{"formula": "Ba2MnPuO6", "sg": "Fm-3m", "xc": "r2SCAN+U", "net moment [μB per atom]": 0.70}